Computed values

strontium titanium molybdenum oxide (Sr₃TiMoO₇) (I4mm) by WC (remark: doubtful: it includes the strain energy of another functional's geometry) => ΔH$_f$ -2.89 eV atom⁻¹
Ge$_3$As$_4$ (No. 220) by rSCAN (remark: doubtful: it includes the strain energy of another functional's geometry) => ΔH$_f$ 0.17 eV atom⁻¹